{"compound": "triclinic Tl3Cu3Ta2S8", "space_group": "P1, #1", "method": "DD-RSH-CAM", "theoretical width of the largest electronic gap close to EF [eV]": 3.163, "theoretical gap between the highest occupied and lowest unoccupied levels [eV]": 3.163}
{"compound": "(11-20)-oriented rhombohedral Ti2CSb surface", "space_group": "R-3m, #166", "system": "t_film = 8.0 Å", "method": "HISS", "theoretical energy band gap [eV]": 0.00}
{"compound": "orthorhombic SnPb3Se2Te2", "space_group": "Imm2, #44", "method": "HSE06 hybrid DFT", "theoretical energy band gap [eV]": 0.31}
{"compound": "CBiO3", "system": "neutral point defect V(C) in a sheet, pure-element reservoirs, 40-atom supercell", "method": "DFT-LDA", "defect formation enthalpy ΔHf [eV]": 8.72}
{"compound": "(100)-oriented orthorhombic Ba2GaAsP surface", "space_group": "Pmmn, #59", "system": "t_film = 6.4 Å", "method": "r2SCAN meta-GGA", "WF [eV]": 3.16}
{"compound": "trigonal MgCd2Se2Te", "space_group": "P3m1, #156", "method": "HSE06 hybrid DFT", "theoretical minimum direct band gap [eV]": 1.304}
{"compound": "(11-20)-oriented rhombohedral Mg2LaAu4Zn surface", "space_group": "R-3m, #166", "system": "t_film = 11.3 Å", "method": "r2SCAN+D3(BJ)-ATM", "remark": "doubtful: it includes the strain energy of another functional's geometry", "surface energy [J/m2]": 1.11}
{"compound": "(110)-oriented orthorhombic WPd4Au surface", "space_group": "Pmmm, #47", "system": "t_film = 6.8 Å", "method": "r2SCAN+D3(BJ)-ATM+SOC", "N(E) within ~0.2 eV of EF [states/eV per atom]": 0.587}